DFT results

GGA-PBEsol predicts that Ba5Ga5Si (barium gallium silicide) (P-6m2) (remark: doubtful) has a N(E) within ~0.4 eV of E_F of 0.421 states/eV per atom.
GGA-PBEsol predicts that Al substituting for Zn in Mg5Zn (Pmmm) (1 in 12) has an a-axis length of 3.100 Å, a unit-cell edge length b of 3.124 Å, a unit-cell parameter c of 12.95 Å, an average nearest-neighbor distance at the 12-coordinate dopant site of 2.953 Å and a relative variation of the volume per atom of 0.245 %.
r2SCAN+rVV10 predicts that Sc2Fe2CSn2(010) surface (C2/m) (6.7 Å film) has a calculated band-gap energy of 0.00 eV.
r2SCAN+D3(BJ) predicts that a Ti atom occupying a Hf lattice site (10-fold site) in Hf3Te2 (hafnium telluride) (I4/mmm) (6.67% Ti) has a N(E) within ~0.4 eV of E_F of 0.554 states/eV per atom.
HSE predicts that a Cu atom occupying a Ni lattice site in Ta-Ni compound TaNi3 (Pm-3n) (1 in 24) has a substitutional energy of 0.09 eV.
GGA-PBEsol predicts that a Ga atom occupying a Sn lattice site in ordered SnSi1.5Ge1.5C (C2) (1 in 6) has a substitutional energy of -0.22 eV.
r²SCAN gives a S atom occupying an O lattice site (next to 3 Cr and 2 Mg) in MgCr2O4 (magnesium chromium oxide) (Cmcm) (1 in 24) (remark: not the ground state) a total spin magnetic moment of the cell of 36 μ_B and a maximum atom-resolved spin moment of 2.581 μ_B.
HSE gives a (101) film of Zr-Co-Ni compound ZrCo2Ni4 (about 11 Å thick (on the ordered crystal's own axes), with Pd for the outermost Ni) a N(E) within ~0.2 eV of E_F of 0.388 states/eV per atom, a spin polarisation near the Fermi level of -25.82 % and a maximum atom-resolved spin moment of 2.369 μ_B.
HSE predicts that Tl substituting for In in Hf2Au2In (P42/mnm) (1 in 8) (remark: doubtful: it includes the strain energy of another functional's geometry) has a substitutional energy of 0.70 eV.
r²SCAN predicts that Pt (Fm-3m) has an a-axis length of 3.940 Å. In experiments on it, a = 3.92 Å (cubic).
LDA predicts that B19′ NiTi(001) surface (18.6 Å film) has a vacuum work function of 4.13 eV.
HSE predicts that a neutral O monovacancy (site 1 of 4) in TiRu3O8 (titanium ruthenium oxide) (P2/m) (48-atom cell, from the pure elements) (remark: doubtful: it includes the strain energy of another functional's geometry) has a formation enthalpy of 2.83 eV.
r2SCAN+rVV10 gives the (110) facet of Ti-Ta-Co-Al compound Ti3TaCoAl5 (P4mm) (7.9 Å film) a N(E) within ~0.2 eV of E_F of 0.477 states/eV per atom and a maximum atom-resolved spin moment of 1.291 μ_B.
rVV10 predicts that the Be-W compound Be12W (I4/mmm) has a N(E) within ~0.4 eV of E_F of 0.149 states/eV per atom.
SCAN+rVV10 predicts that ordered LiBaP0.5Sb0.5(11-20) surface (P-6m2) (9.4 Å film) (remark: doubtful: it includes the strain energy of another functional's geometry) has a specific surface energy of 0.74 J m⁻².
PET-OMat-S (machine-learned potential) predicts that Ag3AsSe4(100) surface (Pmn2_1) (8.0 Å film) has a specific surface energy of 0.13 J m⁻².
HSEsol predicts that the (11-20) facet of Ru-Ir-Co compound Ru2IrCo (P-6m2) (5.3 Å film) has a vacuum work function of 4.59 eV.
HSE predicts that the Mn-Fe compound Mn5Fe (P-6m2) has a calculated band-gap energy of 0.00 eV.
optB88-vdW predicts that the (11-20) facet of Co-Ni-Cu compound CoNiCu2 (R-3m) (7.4 Å film) has a vacuum work function of 4.44 eV.
r²SCAN gives the Pt-Ga-Sn compound Pt4GaSn (P4/mmm) a N(E) within ~0.2 eV of E_F of 0.337 states/eV per atom.
r2SCAN+D3(BJ) predicts that a neutral As monovacancy in La6P3As2Bi (P-1) (36-atom cell) (remark: doubtful: the moment doesn't fit the electron count, so bands are partly filled on this k-mesh) has a calculated electronic gap between occupied and empty levels of 0.000 eV.
HSE gives the (010) surface of Ag2SnTe3 (Fdd2) (6.8 Å film) a calculated band-gap energy of 0.00 eV. Experimentally, bulk Ag2SnTe3 (phase not stated) has a band gap of 0.08 eV (thermal gap, transport).
rev-vdW-DF2 gives PtSeTe (P-3m1) a N(E) within ~0.4 eV of E_F of 0.367 states/eV per atom.
GGA-PBEsol predicts that As substituting for Si in stishovite (SiO2) (P42/mnm) (1 in 8) has a substitutional energy of 6.78 eV.